Sr4Hf3ZrO12 [P4/m] / PBEsol / energy of mixing ΔE_mix (reference states: SrHfO3 and SrZrO3, both in space group I4/mcm): 0.248 meV per atom
Sr2HfZrO6 [I4/m] / SevenNet-0 (machine-learned potential) (remark: doubtful: the cell and its end members may not have kept one structure) / energy of mixing ΔE_mix (reference states: SrHfO3 and SrZrO3, both in space group I4/mcm): -0.607 meV per atom
Sr4HfZr3O12 [P4/m] / r2SCAN (remark: doubtful: it includes the strain energy of another functional's geometry) / energy of mixing ΔE_mix (reference states: SrHfO3 and SrZrO3, both in space group I4/mcm): 0.319 meV per atom